DFT results

Crystal, Symmetry, Functional, Remark, "Energy of mixing ΔE_mix (reference states: SnTe and CdTe, both in space group Fm-3m) [meV/atom]"
tetragonal CdSnTe2, #123, hybrid DFT (HSE06), doubtful: it includes the strain energy of another functional's geometry, -6.005